Simulation summary

formula; symmetry; method; remark; total energy with respect to the Pca21 structure [meV atom⁻¹]
anatase HfO2; I41/amd; RPBE; doubtful: it includes the strain energy of another functional's geometry; -67.77